Simulation summary

Crystal; Symmetry; Case; Method; E_f [eV/atom]
O6 Ti1 V2; P4_12_12, no. 92; -; r2SCAN+U; -2.7
C1 Mn6 N2; I4_1/amd, no. 141; -; r2SCAN+rVV10; -0.3
Co1 Ga1 Sb2; P2_1/c, no. 14; -; r2SCAN+rVV10; -0.1
Os1 Si1 Ta2; P4_2/n, no. 86; -; PBEsol; -0.5
Cr1 O7 Pt2; P2_1, no. 4; -; r2SCAN+rVV10; -1.0
Nb1 O4 Pd1; Pc, no. 7; -; r2SCAN; -1.9
Ga1 Mo1 N4 Zn2; Pmn2_1, no. 31; -; r2SCAN; -0.3
Mo2 O7 Zr1; P2_1/c, no. 14; -; r2SCAN+rVV10; -2.6
Al2 N5 P1 Zn2; Cmc2_1, no. 36; -; r2SCAN+rVV10; -1.0
Al2TiS4; Pnma; -; r2SCAN+rVV10; -1.3
AgHf2O3(BO3); P21/c; -; HSE06; -2.8
Cr1 Li2 Nb2 S6; P-3m1, no. 164; -; r2SCAN+rVV10; -1.4
Ba4 Cu1 N3; P2_1/c, no. 14; -; r2SCAN+rVV10; -0.6
Sb3 Sn1 Sr1 Y1; P-3m1, no. 164; -; r2SCAN; -0.9
ZnTi2Te4; Fd-3m; -; r2SCAN; -0.7
FeGa2S5; Pnnm; -; r2SCAN+rVV10; -0.6
F4 Na1 O3 S1 V1; P2_1/m, no. 11; -; r2SCAN+U; -2.4
C2 Mn1 O6 Sr1; P2_1, no. 4; -; r2SCAN+U; -2.2
Ti4Te5; P1; -; r2SCAN+rVV10; -0.7
Sr3RhO5; P21/m; -; r2SCAN; -2.3
C3 Zr4; C2/m, no. 12; -; r2SCAN; -0.9
copper(I) tetrathiophosphate; Pmn2_1, no. 31; -; r2SCAN; -0.4
C1 Cr1 Mn1 Ti1; P4/nmm, no. 129; -; PBEsol; -0.4
CaGe2As2; R-3m; -; r2SCAN; -0.5
Cu4 Pd1; P4_2/m, no. 84; -; r2SCAN; -0.1
Ga1 Mo1 Sb1 Se5; P1, no. 1; -; r2SCAN+rVV10; -0.5
Fe2 Pd4 S3 Se1; Cm, no. 8; spin-unpolarized; r2SCAN; -0.2
UMnIrSn; F-43m; no spin; r2SCAN; 0.1
Ir7 Ni1; Fm-3m, no. 225; -; r2SCAN; 0.0
Sb1 Te3; R-3m, no. 166; -; r2SCAN+rVV10; -0.1
Au1 Ga1 Ti2; Pmm2, no. 25; -; r2SCAN; -0.5
Au2 Cs1 Rb1; I4_1/acd, no. 142; -; r2SCAN; -0.3